MgCp2 adsorbed on α-cristobalite SiO2(101) with 4.9 single silanols per nm² (coverage 0.61 per nm², intact) was studied in r2SCAN+rVV10 (remark: this method missed its lab check; partly dissociated, with a bond stretched by over 18%), where its adsorption energy (negative if bound) equals -0.84 eV. Within HSE06-D3//r2SCAN+rVV10, N2H4 adsorbed on Si(111)-(1×1)-H with monolayer H termination of the top Si atoms (coverage 0.87 per nm², intact) (remark: not checked against measurements) is found to have an adsorption energy (negative if bound) of -0.24 eV.